| formula | symmetry | system | theory | result |
|---|---|---|---|---|
| InGaS2 | P21/m | +2.4% biaxial strain in the (010) plane, other dimensions held | r2SCAN | lowest zone-center optical phonon frequency (negative if imaginary) 35.88 cm^-1 |
| KTlIn2Cl4 | P2/m | - | r2SCAN | volume 32.5 Å^3/atom |
| Cs1 Se4 Tl1 Y2 | P-6m2 | - | PET-MAD-S 1.6 (machine-learned potential) | lowest zone-center optical phonon frequency (negative if imaginary) 34.30 cm^-1 |
| Mg2 P4 Si1 Sn1 | I-4 | - | rVV10 | calculated band-gap energy 1.58 eV |
| ZrTiSe2Te2 | P3m1 | - | HSE06+D3(BJ) | enthalpy of formation -1.16 eV atom⁻¹ |
| Cl6 Cs1 In1 K1 Lu1 | R3 | - | r2SCAN | calculated band-gap energy 3.82 eV |
| Ba2Bi2O2Te2S | C2/m | - | PBEsol | enthalpy of formation -1.49 eV atom⁻¹ |
| Ru1 Ta5 | Cmmm | +1.5% uniaxial strain parallel to [100] | r2SCAN | maximum first-shell bond length around ruthenium 2.852 angstrom; average transverse strain -0.480 % |